First-principles data

crystalline CdW on amorphous Al2O3 with 7 O/nm² between them was studied in r²SCAN (remark: a learned potential made the glass; this method failed its lab check), where its Φm,eff equals 4.856 eV.